CH$_{3}$CH(CH$_{3}$)OH* dissociation to CH$_{3}$CH(CH$_{3}$)O* and H* on Ru(0001) with 1.9 preadsorbed methylcyclopentadienyl groups per nm², surface cell area 1.59 nm²
functional: harmonic transition-state theory on rev-vdW-DF2
remark: this method missed its lab check on clean surfaces' barriers; may be too fast, as any rise to the separated fragments isn't counted
log10(k$_{f}$/s⁻¹) at 200 °C: 8.6
log10(k$_{f}$/s⁻¹) at 300 °C: 9.3
log10(k$_{f}$/s⁻¹) at 400 °C: 9.9

the reaction Rh(CH2CHCHCH2)(Cp)* + O* → Rh(CH2CHCHCH2)* + cyclo[CH(O)CHCHCHCH]* on Rh(211) precovered with 7.9 O per nm², 1.78 nm² cell
functional: harmonic transition-state theory on rev-vdW-DF2
remark: this method missed its lab check on clean surfaces' barriers; the layer rearranges into a higher form than its reference, and a lower one may exist; the surface itself rearranges; only an estimate, as no saddle converged; may be too fast, as any rise to the separated fragments isn't counted
base-10 logarithm of the per-site forward rate constant in s⁻¹ at 200 °C and unit coverages: -31.5
base-10 logarithm of the per-site forward rate constant in s⁻¹ at 300 °C and unit coverages: -23.7
base-10 logarithm of the per-site forward rate constant in s⁻¹ at 400 °C and unit coverages: -18.3